formula & space group & case & theory & remark & result \\
\hline
CrFeCo$_2$ & #12 & - & rev-vdW-DF2 & - & electronic density of states near the Fermi level (within about 0.4 eV) 1.303 states/eV per atom \\
Mg4Pd2GaAl & P-6m2 & In substituting for Pd (next to 3 Al and 8 Mg), 1 in 8 & DFT (r2SCAN) & doubtful & electronic density of states near the Fermi level (within about 0.4 eV) 0.228 states/eV per atom \\
Mg3RuZn8 & P3m1 & - & HSE12s & - & electronic density of states near the Fermi level (within about 0.4 eV) 0.205 states/eV per atom \\
Ca$_5$Ge$_3$O & #69 & - & TASK & - & electronic density of states near the Fermi level (within about 0.4 eV) 0.516 states/eV per atom \\
Al2B3As3Sb2 & C2 & - & r²SCAN+D3(BJ)-ATM+SOC & - & electronic density of states near the Fermi level (within about 0.4 eV) 0.073 states/eV per atom \\
Hf2Ni2Sn & P42/mnm & (100) surface, 7.0 Å film & hybrid DFT (HSE06) & - & electronic density of states near the Fermi level (within about 0.4 eV) 0.508 states/eV per atom \\
Nb$_6$Mo$_5$Rh & #71 & - & HSE12 & - & electronic density of states near the Fermi level (within about 0.4 eV) 0.434 states/eV per atom \\
Hf$_6$InN & #148 & point defect In$_\text{Hf}$[0], 32-atom simulation cell & DFT (PBEsol) & - & electronic density of states near the Fermi level (within about 0.4 eV) 0.812 states/eV per atom \\
Y$_3$Fe$_7$Si$_2$ & #12 & point defect Fe$_\text{Y}$[0] (16-fold site), 36-atom simulation cell & DFT (PBEsol) & - & electronic density of states near the Fermi level (within about 0.4 eV) 0.837 states/eV per atom; spin polarisation near the Fermi level -25.90 %; M$_{tot}$ per cell 35.56 μ_B; maximum local spin moment 2.992 μ_B \\
MgScAu$_2$Si$_2$ & #187 & point defect Au$_\text{Sc}$[0], 24-atom simulation cell & hybrid DFT (HSE06) & - & electronic density of states near the Fermi level (within about 0.4 eV) 0.239 states/eV per atom \\
Ca$_4$Au$_3$Sb & #139 & point defect V$_\text{Ca}$[0], 32-atom simulation cell & DFT (r2SCAN) & - & electronic density of states near the Fermi level (within about 0.4 eV) 0.367 states/eV per atom \\
Cu2HfAs2 & P-3m1 & Si substituting for As, 1 in 18 & DFT (r2SCAN) & - & electronic density of states near the Fermi level (within about 0.4 eV) 0.149 states/eV per atom \\
Zr$_6$NbAu & #12 & - & BEEF-vdW & - & electronic density of states near the Fermi level (within about 0.4 eV) 1.346 states/eV per atom \\
Pt7Cu5 & P4mm & - & DFT (LDA) & - & electronic density of states near the Fermi level (within about 0.4 eV) 0.967 states/eV per atom \\
LaPt$_2$Ni$_3$ & #191 & - & hybrid DFT (HSE06) & doubtful: the run may have ended in a false, metastable or unconverged electronic or spin state & electronic density of states near the Fermi level (within about 0.4 eV) 0.282 states/eV per atom; spin polarisation near the Fermi level -11.47 %; maximum local spin moment 1.044 μ_B \\
Pt$_5$AlSi & #123 & point defect Pt$_\text{Al}$[0], 28-atom simulation cell & hybrid DFT (HSE06) & - & electronic density of states near the Fermi level (within about 0.4 eV) 0.395 states/eV per atom \\
Mg$_3$Al$_{13}$ & #38 & point defect Cd$_\text{Mg}$ (next to 10 Al and 2 Mg), substituted fraction x = 1/6 & HSE12 & - & electronic density of states near the Fermi level (within about 0.4 eV) 0.294 states/eV per atom \\
Ti$_2$Te$_3$ & #148 & point defect P$_\text{Te}$, substituted fraction x = 1/18 & DFT (LDA) & - & electronic density of states near the Fermi level (within about 0.4 eV) 0.804 states/eV per atom \\
La$_3$Co$_7$Ga$_2$ & #12 & - & DFT (PBEsol) & - & electronic density of states near the Fermi level (within about 0.4 eV) 1.179 states/eV per atom; spin polarisation near the Fermi level -12.70 %; maximum local spin moment 0.694 μ_B \\
CaFeCoC$_2$ & #119 & point defect Sr$_\text{Ca}$, substituted fraction x = 1/5 & DFT (r2SCAN) & - & electronic density of states near the Fermi level (within about 0.4 eV) 0.407 states/eV per atom \\
MgIn$_3$Ga$_2$O$_8$ & #44 & - & DFT (LDA) & - & electronic density of states near the Fermi level (within about 0.4 eV) 0.094 states/eV per atom \\
Ru$_6$IrAg & #123 & - & hybrid DFT (HSE06) & - & electronic density of states near the Fermi level (within about 0.4 eV) 0.892 states/eV per atom \\
La$_2$InSi$_2$ & #127 & point defect V$_\text{Si}$[0], 30-atom simulation cell & DFT (r2SCAN) & - & electronic density of states near the Fermi level (within about 0.4 eV) 0.451 states/eV per atom \\
Zr$_3$CrAl$_2$C$_2$ & #156 & point defect Fe$_\text{Cr}$, substituted fraction x = 1/4 & DFT (PBEsol) & - & electronic density of states near the Fermi level (within about 0.4 eV) 0.509 states/eV per atom; spin polarisation near the Fermi level -1.07 %; M$_{tot}$ per cell 4.153 μ_B; maximum local spin moment 1.195 μ_B \\